First-principles data

Formula  System  Method  Remark  Result
Si–O bond breaking by H2PO4⁻(aq) in the Si(OH)3-OB(OH)2 cluster model of borosilicate glass  associative pathway, 3 additional explicit waters, etchant concentration 1 mol/L  LC-ωPBE-D3(BJ)/SMD//B3LYP-D4  this method missed its lab check  maximum Gibbs energy rise from the reactants or any minimum to a later transition state at 25 °C 49.4 kJ mol⁻¹; log10 k (Eyring, per bond, k in s⁻¹, 25 °C, 1 M etchant) 4.1
F⁻-induced Si–O bond scission in the SiO2 model cluster Si(OH)2F-OSiH3 in water  no added explicit water, 1 mol L⁻¹ etchant, associative reaction path  ωB97M-V/SMD//B3LYP-D4  this method missed its lab check; with so few waters the barrier may be far off  maximum Gibbs energy rise from the reactants or any minimum to a later transition state at 25 °C 70.4 kJ mol⁻¹; log10 k (Eyring, per bond, k in s⁻¹, 25 °C, 1 M etchant) 0.5
the aqueous cleavage of the Sn-O bond of Sn(OH)3-OSn(OH)3 (a cluster model of SnO2) by HF  1 further explicit water, etchant at 1 mol/L, an alternative to the lowest path found, a path on which the metal first binds the new group  ωB97M-V/SMD//B3LYP-D4  this method missed its lab check; the metal has fewer neighbors than in many solids, so may react far more easily than its film; the metal may hold too few waters; ωB97M-V's barriers on metals are below measured ones; forms with a further bridge, which can be much lower, were left out  maximum Gibbs energy rise from the reactants or any minimum to a later transition state at 25 °C 54.2 kJ mol⁻¹
Si-O scission by HO2⁻(aq) (no O-O scission in the anion, SiO2 modeled as the cluster Si(OH)F2-OSi(OH)3)  3 additional explicit waters, etchant concentration 1 mol/L, associative mechanism, alternative to the lowest-energy path located  LC-ωPBE-D3(BJ)/SMD//B3LYP-D4  this method missed its lab check  maximum Gibbs energy rise from the reactants or any minimum to a later transition state at 25 °C 88.5 kJ mol⁻¹
the aqueous cleavage of the Ta-O bond of TaO(OH)2-OTaO(OH)2 (a cluster model of Ta2O5) by HF2⁻  3 further explicit waters, etchant at 1 mol/L, an alternative to the lowest path found, a path on which the metal first binds the new group  ωB97M-V/C-PCM//B3LYP-D4  this method missed its lab check; the metal has fewer neighbors than in many solids, so may react far more easily than its film; the metal may hold too few waters; ωB97M-V's barriers on metals are below measured ones; forms with a further bridge, which can be much lower, were left out  maximum Gibbs energy rise from the reactants or any minimum to a later transition state at 25 °C 81.1 kJ mol⁻¹
Si–N bond cleavage in SiF3-NHBH2 (a cluster model of SiBN) by OH⁻ in aqueous solution  3 additional explicit waters, etchant concentration 1 mol/L, associative mechanism, alternative to the lowest-energy path located  ωB97M-V/SMD//B3LYP-D4  this method missed its lab check; ωB97M-V's Si-N barriers are far below those from measured etch rates  maximum Gibbs energy rise from the reactants or any minimum to a later transition state at 25 °C 98.8 kJ mol⁻¹
Sn-O bond breaking by H3PO4(aq) in SnO2 modeled as a Sn(OH)3-OSn(OH)3 cluster  explicit solvation by 2 further H2O, 1 mol dm⁻³ etchant, mechanism in which the metal first coordinates the new ligand  ωB97M-V/SMD//B3LYP-D4  this method missed its lab check; rough, as its top isn't a saddle; the metal has fewer neighbors than in many solids, so may react far more easily than its film; the metal may hold too few waters; ωB97M-V's barriers on metals are below measured ones; forms with a further bridge, which can be much lower, were left out  maximum Gibbs energy rise from the reactants or any minimum to a later transition state at 25 °C 52.0 kJ mol⁻¹; log10 k (Eyring, per bond, k in s⁻¹, 25 °C, 1 M etchant) 3.7
Sc–N bond cleavage in Sc(OH)F(H2O)-NHSc(OH)2(H2O) (a cluster model of ScN) by OH⁻ in aqueous solution  with 3 extra water molecules treated explicitly, 1 mol L⁻¹ etchant, via hydrolysis  LC-ωPBE-D3(BJ)/SMD//B3LYP-D4  this method missed its lab check; the metal has fewer neighbors than in many solids, so may react far more easily than its film; the metal may hold too few waters; ωB97M-V's barriers on metals are below measured ones; forms with a further bridge, which can be much lower, were left out  maximum Gibbs energy rise from the reactants or any minimum to a later transition state at 25 °C 46.0 kJ mol⁻¹; log10 k (Eyring, per bond, k in s⁻¹, 25 °C, 1 M etchant) 4.7
aqueous-phase Si–F bond cleavage by H2O in a Si(SiH3)3–F cluster representing silicon after halogen etching  in neat water with 2 additional explicit waters, associative route  ωB97M-V/C-PCM//B3LYP-D4  this method missed its lab check  maximum Gibbs energy rise from the reactants or any minimum to a later transition state at 25 °C 90.6 kJ mol⁻¹; log10(k_Eyring/s⁻¹) per bond at 25 °C in pure water -3.1
the aqueous cleavage of the Si-N bond of Si(CH3)2(NH2)-NHSiH3 (a cluster model of SiCN) by water (helped by NH3)  3 further explicit waters, etchant at 1 mol/L, associative path  ωB97M-V/SMD//B3LYP-D4  this method missed its lab check; ωB97M-V's Si-N barriers are far below those from measured etch rates  maximum Gibbs energy rise from the reactants or any minimum to a later transition state at 25 °C 88.0 kJ mol⁻¹; log10 k (Eyring, per bond, k in s⁻¹, 25 °C, 1 M etchant) -2.6; base-10 logarithm of the second-order rate constant per bond in L/(mol·s) from the Eyring equation at 25 °C and infinite dilution -2.6
Si(OH)3-Si(SiH3)(GeH3)2/F⁻ etch reaction (SiGe cluster model, Si-Si bond breaking, aqueous)  associative pathway, 3 additional explicit waters, etchant concentration 1 mol/L  LC-ωPBE-D3(BJ)/SMD//B3LYP-D4  this method missed its lab check  maximum Gibbs energy rise from the reactants or any minimum to a later transition state at 25 °C 49.9 kJ mol⁻¹; log10 k (Eyring, per bond, k in s⁻¹, 25 °C, 1 M etchant) 4.0
F⁻-induced In–N bond scission in the InN model cluster In(OH)F(H2O)-NHIn(OH)2(H2O) in water  explicit solvation by 3 further H2O, 1 mol dm⁻³ etchant, mechanism in which the metal first coordinates the new ligand  ωB97M-V/C-PCM//B3LYP-D4  this method missed its lab check; the metal has fewer neighbors than in many solids, so may react far more easily than its film; the metal may hold too few waters; ωB97M-V's barriers on metals are below measured ones; forms with a further bridge, which can be much lower, were left out  maximum Gibbs energy rise from the reactants or any minimum to a later transition state at 25 °C 77.1 kJ mol⁻¹; log10 k (Eyring, per bond, k in s⁻¹, 25 °C, 1 M etchant) -0.7
aqueous cleavage of the Si-H bond of SiH2(CH3)-H (a cluster model of hydrogen-rich SiC or SiCO) by HF  direct mechanism with no adduct intermediate, 3 additional explicit waters, etchant concentration 1 mol/L  ωB97M-V/SMD//B3LYP-D4  this method missed its lab check  maximum Gibbs energy rise from the reactants or any minimum to a later transition state at 25 °C 97.6 kJ mol⁻¹; log10 k (Eyring, per bond, k in s⁻¹, 25 °C, 1 M etchant) -4.3; base-10 logarithm of the second-order rate constant per bond in L/(mol·s) from the Eyring equation at 25 °C and infinite dilution -4.3
aqueous cleavage of the In-N bond of In(OH)2(H2O)-NHIn(OH)2(H2O) (a cluster model of InN) by H2O2 (keeping its O-O bond)  explicit solvation by 3 further H2O, 1 mol dm⁻³ etchant, mechanism in which the metal first coordinates the new ligand  ωB97M-V/C-PCM//B3LYP-D4  this method missed its lab check; the metal has fewer neighbors than in many solids, so may react far more easily than its film; the metal may hold too few waters; ωB97M-V's barriers on metals are below measured ones; forms with a further bridge, which can be much lower, were left out  maximum Gibbs energy rise from the reactants or any minimum to a later transition state at 25 °C 59.2 kJ mol⁻¹; log10 k (Eyring, per bond, k in s⁻¹, 25 °C, 1 M etchant) 2.4
aqueous-phase Si–N bond breaking by HF in silicon nitride modeled by the Si(NH2)3-NH2 cluster  6 additional explicit waters, etchant concentration 1 mol/L, associative mechanism, alternative to the lowest-energy path located  r²SCAN-D4/SMD//B3LYP-D4  this method missed its lab check; ωB97M-V's Si-N barriers are far below those from measured etch rates  maximum Gibbs energy rise from the reactants or any minimum to a later transition state at 25 °C 32.0 kJ mol⁻¹
aqueous HF + HCl etch step that breaks the Si-O bond of the SiO2 model cluster Si(OSiH3)(OH)2-OH  1 M pre-complexed etchant, +3 explicit H2O, associative route  ωB97M-V/SMD//B3LYP-D4  this method missed its lab check  maximum Gibbs energy rise from the reactants or any minimum to a later transition state at 25 °C 56.1 kJ mol⁻¹; decadic logarithm of the Eyring–Polanyi rate per bond in s⁻¹ at 25 °C with the pre-formed etchant complex at 1 mol dm⁻³ 3.0
Si–O bond cleavage in Si(OH)3-OSiH3 (a cluster model of SiO2) by HF2⁻ in aqueous solution  associative pathway, 6 additional explicit waters, etchant concentration 1 mol/L  ωB97M-V/C-PCM//B3LYP-D4  this method missed its lab check  maximum Gibbs energy rise from the reactants or any minimum to a later transition state at 25 °C 60.8 kJ mol⁻¹; log10 k (Eyring, per bond, k in s⁻¹, 25 °C, 1 M etchant) 2.1
the aqueous cleavage of the Si-C bond of Si(OH)3-CH2F (a cluster model of a low-k film, as made or after a plasma) by acid hydrolysis with H3O⁺  3 further explicit waters, etchant at 1 mol/L, an alternative to the lowest path found, associative path  LC-ωPBE-D3(BJ)/SMD//B3LYP-D4  this method missed its lab check; probably too high, as the hydronium must stay beside the bond  maximum Gibbs energy rise from the reactants or any minimum to a later transition state at 25 °C 198.5 kJ mol⁻¹
wet-chemical scission of the organosilicate low-k model compound Si(OH)F2–CH3 at its Si–C bond by two molecules of HF in aqueous medium  1 M pre-complexed etchant, +3 explicit H2O, associative route  LC-ωPBE-D3(BJ)/SMD//B3LYP-D4  this method missed its lab check; B3LYP-D4 and ωB97M-V disagree, so the saddle may be misplaced  maximum Gibbs energy rise from the reactants or any minimum to a later transition state at 25 °C 149.3 kJ mol⁻¹; decadic logarithm of the Eyring–Polanyi rate per bond in s⁻¹ at 25 °C with the pre-formed etchant complex at 1 mol dm⁻³ -13.4
Sn-O bond-breaking step in wet etching of a tin-oxo resist by aqueous HF (cluster model Sn(CH3)(OH)2-OSn(OH)2CH3)  3 addl. explicit H2O, 1 M etchant, alt. path (not lowest found), ligand association at the metal first  ωB97M-V/C-PCM//B3LYP-D4  this method missed its lab check; the metal has fewer neighbors than in many solids, so may react far more easily than its film; the metal may hold too few waters; ωB97M-V's barriers on metals are below measured ones; forms with a further bridge, which can be much lower, were left out  maximum Gibbs energy rise from the reactants or any minimum to a later transition state at 25 °C 34.1 kJ mol⁻¹
aqueous-phase scission of the Si-O linkage by H3PO4 with H3O⁺ in the Si(CH3)(OH)2-OSiH3 cluster representing a low-κ organosilicate dielectric  1 M pre-complexed etchant, +3 explicit H2O, associative route  PBE0-D3(BJ)/SMD//B3LYP-D4  this method missed its lab check  maximum Gibbs energy rise from the reactants or any minimum to a later transition state at 25 °C 78.9 kJ mol⁻¹; decadic logarithm of the Eyring–Polanyi rate per bond in s⁻¹ at 25 °C with the pre-formed etchant complex at 1 mol dm⁻³ -1.0
the aqueous cleavage of the Si-C bond of Si(OH)3-CH3 (a cluster model of a low-k organosilicate) by OH⁻  1 further explicit water, etchant at 1 mol/L, associative path  ωB97M-V/SMD//B3LYP-D4  this method missed its lab check; B3LYP-D4 and ωB97M-V disagree, so the saddle may be misplaced; with so few waters the barrier may be far off  maximum Gibbs energy rise from the reactants or any minimum to a later transition state at 25 °C 109.5 kJ mol⁻¹; log10 k (Eyring, per bond, k in s⁻¹, 25 °C, 1 M etchant) -6.4; base-10 logarithm of the second-order rate constant per bond in L/(mol·s) from the Eyring equation at 25 °C and infinite dilution -3.8
Si-N bond breaking by H2O, with assistance from NH3, in the water-solvated Si(CH3)3-NHSiH3 cluster model of SiCN  associative pathway, 3 additional explicit waters, etchant concentration 1 mol/L  ωB97M-V/SMD//B3LYP-D4  this method missed its lab check; ωB97M-V's Si-N barriers are far below those from measured etch rates  maximum Gibbs energy rise from the reactants or any minimum to a later transition state at 25 °C 116.9 kJ mol⁻¹; log10 k (Eyring, per bond, k in s⁻¹, 25 °C, 1 M etchant) -7.7; base-10 logarithm of the second-order rate constant per bond in L/(mol·s) from the Eyring equation at 25 °C and infinite dilution -7.7
the aqueous cleavage of the Si-N bond of Si(OSi(OH)3)(OH)2-NHSiH3 (a cluster model of nitride with silica on it) by HO2⁻ (keeping its O-O bond)  3 further explicit waters, etchant at 1 mol/L, associative path  LC-ωPBE-D3(BJ)/SMD//B3LYP-D4  this method missed its lab check; ωB97M-V's Si-N barriers are far below those from measured etch rates  maximum Gibbs energy rise from the reactants or any minimum to a later transition state at 25 °C 41.2 kJ mol⁻¹; log10 k (Eyring, per bond, k in s⁻¹, 25 °C, 1 M etchant) 5.6
reaction in which HOCl in water oxidizes the silicon–germanium bond of the SiGe model cluster SiH2(GeH3)-GeH3  extra explicit H2O: 3, etchant: 1 mol/L, path: alternative to lowest found, mechanism: multistep oxidation  r²SCAN-D4/SMD//B3LYP-D4  this method missed its lab check; only the oxidant's O transfer was searched, and its Cl transfer may be much faster; ωB97M-V's barriers for Ge and SiGe are far above those from measured etch rates  maximum Gibbs energy rise from the reactants or any minimum to a later transition state at 25 °C 75.5 kJ mol⁻¹
H3O⁺-assisted cleavage of the Ge–O bond by HF in water for the GeH(SiH3)2-OH cluster model of SiGe  1 M pre-complexed etchant, +3 explicit H2O, associative route  ωB97M-V/SMD//B3LYP-D4  this method missed its lab check; rough, as its top isn't a saddle  maximum Gibbs energy rise from the reactants or any minimum to a later transition state at 25 °C 11.1 kJ mol⁻¹; decadic logarithm of the Eyring–Polanyi rate per bond in s⁻¹ at 25 °C with the pre-formed etchant complex at 1 mol dm⁻³ 10.8
the aqueous cleavage of the Si-Si bond of SiF3-SiH(SiH3)2 (a cluster model of silicon) by F⁻  3 further explicit waters, etchant at 1 mol/L, associative path  LC-ωPBE-D3(BJ)/SMD//B3LYP-D4  this method missed its lab check  maximum Gibbs energy rise from the reactants or any minimum to a later transition state at 25 °C 74.7 kJ mol⁻¹; log10 k (Eyring, per bond, k in s⁻¹, 25 °C, 1 M etchant) -0.3
Si–Si bond cleavage by water in the Si cluster model Si(SiH3)F2-SiH3 in the aqueous phase  alternative associative route rather than the lowest found, in neat water with 6 additional explicit waters  r²SCAN-D4/SMD//B3LYP-D4  this method missed its lab check  maximum Gibbs energy rise from the reactants or any minimum to a later transition state at 25 °C 66.3 kJ mol⁻¹
Zn–S bond cleavage in Zn(OH)(H2O)2-SH (a cluster model of ZnS) by OH⁻ in aqueous solution  with 3 extra water molecules treated explicitly, 1 mol L⁻¹ etchant, via hydrolysis  ωB97M-V/SMD//B3LYP-D4  this method missed its lab check; the metal has fewer neighbors than in many solids, so may react far more easily than its film; the metal may hold too few waters; ωB97M-V's barriers on metals are below measured ones  maximum Gibbs energy rise from the reactants or any minimum to a later transition state at 25 °C 58.9 kJ mol⁻¹; log10 k (Eyring, per bond, k in s⁻¹, 25 °C, 1 M etchant) 2.5
reaction in which the F⁻ anion, accompanied by the NH4⁺ cation, splits the Si–C bond of Si(OH)F2–CH3 (a cluster model of a low-dielectric-constant organosilicate) in water  associative route in 1 M pre-associated etchant with 3 extra explicit solvent waters, an alternative to the lowest-lying route located  ωB97M-V/C-PCM//B3LYP-D4  this method missed its lab check  maximum Gibbs energy rise from the reactants or any minimum to a later transition state at 25 °C 149.3 kJ mol⁻¹
Si–O bond cleavage in the low-k organosilicate cluster model Si(CH3)2(OH)–OSiH3 by HF with H3PO4 in aqueous solution  associative route in 1 M pre-associated etchant with 3 extra explicit solvent waters, an alternative to the lowest-lying route located  r²SCAN-D4/SMD//B3LYP-D4  this method missed its lab check  maximum Gibbs energy rise from the reactants or any minimum to a later transition state at 25 °C 70.7 kJ mol⁻¹
oxidation by aqueous Br2 of the Si–Si bond in silicon modeled as a Si(SiH3)(OH)2–SiH3 cluster  +3 explicit H2O, 1 M etchant, 1-step oxidation  PBE0-D3(BJ)/SMD//B3LYP-D4  this method missed its lab check  maximum Gibbs energy rise from the reactants or any minimum to a later transition state at 25 °C 44.6 kJ mol⁻¹; log10 k (Eyring, per bond, k in s⁻¹, 25 °C, 1 M etchant) 5.0